Calculated properties

[r2SCAN with HSE06 band edges] barium hexafluorostannate (space group #148), point defect Ni_Sn: PL band width W(300 K) for hole capture by the -1 state = 0.77 eV